DFT results

| crystal | symmetry | case | method | result |
|---|---|---|---|---|
| NaScSi2O6 | C2/c | - | Boltzmann equation in the hybrid HSE06 | share of the lattice thermal conductivity that is tunnelling between modes at 300 K by the Boltzmann equation in HSE06 13.00 %; ratio of the best direction's lattice thermal conductivity to the worst's at 300 K by the Boltzmann equation in HSE06 1.83; lattice thermal conductivity in its worst direction at 300 K by the Boltzmann equation in HSE06 3.53 W/(m K); mean width of the phonons, as a share of their frequency, at 300 K by the Boltzmann equation in HSE06 2.10 %; mean lattice thermal conductivity in HSE06 at 300 K 4.53 W/(m K) |
| hafnium titanium nitride (HfTiN) | Pmn2_1 | (010) facet | DFT (r2SCAN) | work function 3.29 eV |